Computed values

r²SCAN+U predicts that rock-salt EuS (Fm-3m) (low: 30, high: 60, field: 5) has a ΔS peak temperature of 12 K.